compound	system	method	remark	core-level Zn 2p binding-energy shift (relative to its element's mean in the defect-free film) [eV]
amorphous In-Zn oxide (In:Zn = 1:5)	Zn atom (neighbours O at 1.93, 1.96 and 2.01 Å; H at 1.75 Å; nearest metal Zn at 2.85 Å; 1.75 Å from the defect) at an O vacancy holding one H (charge +1; as H on metal; the missing O was bonded to 2 In and 2 Zn; nearest metals Zn at 2.0 Å, Zn at 2.0 Å, In at 2.2 Å, In at 2.9 Å and Zn at 3.2 Å)	LAK ΔSCF on r2SCAN geometries	not checked against measurements; a learned potential made the glass; without the cell's charged background, about 0.2 eV higher per unit of positive charge	0.25